Calculated properties

r²SCAN+rVV10 gives the (01-12) surface of YCuTe2 (P3m1) a surface formation energy of 0.49 J m-2. r2SCAN predicts that monoclinic Nb2O3 (2 0 1) (#15) has a surface formation energy of 1.70 J m-2. r²SCAN+rVV10 gives the (01-18) surface of ZnGaAsS (R3m) a surface formation energy of 0.75 J m-2. r2SCAN predicts that the (10-1) surface of Zr6Co2N (C2/m) has a surface formation energy of 1.82 J m-2.